DFT results

| Compound | Symmetry | System | Method | E_f [eV per atom] | experimental value |
|---|---|---|---|---|---|
| Y6BiS4 | Cmcm, No. 63 | - | r2SCAN+rVV10 | -1.89 | - |
| Cd8Si8Sb15S | C2, No. 5 | - | r2SCAN | 0.01 | - |
| Sr6La2Bi3Sb3 | C2, No. 5 | - | r2SCAN | -1.27 | - |
| VRu15 | P-6m2 | no spin | r2SCAN | -0.05 | - |
| LaNi9Si2 | I41/amd, No. 141 | - | r2SCAN | -0.43 | - |
| antiperovskite Mn3GaC | Pm-3m, No. 221 | - | optB86b-vdW | -0.15 | - |
| Ra3Sn2O7 | I4/mmm, No. 139 | - | r2SCAN | -2.44 | - |
| Cu2GaBS4 | I-4, No. 82 | - | r2SCAN | -0.57 | - |
| ErBiCl6 | C2, No. 5 | - | r2SCAN+rVV10 | -1.95 | - |
| Ho2HgO4 | C2/m, No. 12 | - | r2SCAN | -2.93 | - |
| AgCuZnSnTe4 | I-4, No. 82 | - | r2SCAN | -0.27 | - |
| CaLaAlO4 | I4mm, No. 107 | - | HSE06 | -3.29 | - |
| Nb2VC2 | C2/m, No. 12 | - | r2SCAN | -0.58 | - |
| Au3Sn | I4/mmm, No. 139 | - | r2SCAN | 0.01 | - |
| Rh3Ge | I4/mcm, No. 140 | - | r2SCAN | -0.31 | - |
| HfVMo | Imma | - | r2SCAN | -0.14 | - |
| V3Te2 | I4/mmm | - | r2SCAN+rVV10 | -0.26 | - |
| TlNb12Te16 | P-3, No. 147 | - | r2SCAN+rVV10 | -0.55 | - |
| SmGaSb2 | C2221 | - | r2SCAN+rVV10 | -0.76 | - |
| BaSn3O4 | P-62c, No. 190 | - | r2SCAN+rVV10 | -1.92 | - |
| Ag2MnSnTe4 | I-42m, No. 121 | - | r2SCAN | -0.27 | - |
| LuIn2 | Cmmm, No. 65 | - | r2SCAN | -0.47 | - |
| Fe6SnSi | P4/mmm | - | r2SCAN | -0.03 | - |
| Ti8CN3 | Cmmm, No. 65 | - | r2SCAN | -1.29 | - |
| ZrSi2 | Cmcm, No. 63 | - | r2SCAN | -0.66 | formation enthalpy -159.41 kJ/mol (298 K) |
| LiSbSe2 | Pnma | - | r2SCAN+rVV10 | -0.71 | - |
| SmBi3O6 | P21/c, No. 14 | - | r2SCAN | -1.87 | - |
| CaCuAs2O7 | P21/c, No. 14 | - | r2SCAN | -1.70 | - |
| BaAu2 | P6/mmm, No. 191 | - | r2SCAN+rVV10 | -0.77 | - |
| Ra3Sn2S7 | P21/c, No. 14 | - | r2SCAN+rVV10 | -1.51 | - |
| Sr3Al2P4 | C2/c | - | r2SCAN+rVV10 | -1.19 | - |
| Nb6Zn7 | R-3m, No. 166 | - | r2SCAN | -0.20 | - |